DFT results

formula; symmetry; case; theory; remark; result
MgPdGa; P-6m2; neutral Pd vacancy, 36-atom cell; OFR2; -; electronic density of states near the Fermi level (within about 0.4 eV) 0.340 states/eV per atom
Cs₂RbScF₆; -; (110) film, about 13 Å thick (on the ordered crystal's own axes); r2SCAN meta-GGA; -; calculated VBM–CBM gap 6.47 eV
tetragonal Cu₃InSe₄(100) surface; I-42m, no. 121; 14.0 Å film; HSE06 hybrid DFT; -; electronic density of states near the Fermi level (within about 0.2 eV) 0.458 states/eV per atom
trigonal TiNi₂Si₆(10-10) surface; P-3m1, no. 164; 9.6 Å film; PET-OMat-S (machine-learned potential); -; surface energy σ 1.39 J m⁻²
rhombohedral CsScS₂; R3m, no. 160; Sb_S (site 2 of 2), 1 in 14; r2SCAN meta-GGA; -; "net spin magnetization integrated over the cell 1 μB; maximum local spin moment 0.395 μB"
monoclinic LiLa₂ReO₆; P2₁/c, no. 14; neutral v_Re, 40-atom cell, from the pure elements; r²SCAN+D3(BJ); doubtful: it includes the strain energy of another functional's geometry; defect formation enthalpy ΔHf 2.77 eV
monoclinic Pb₃Sn₂Se₂Te₃; C2/m, no. 12; -; SCAN; -; calculated minimum direct band gap 0.317 eV
tetragonal Y₃ScAg₂(101) surface; P4/mmm, no. 123; 13.6 Å film; HSE06 hybrid DFT; -; E_vac − EF 3.41 eV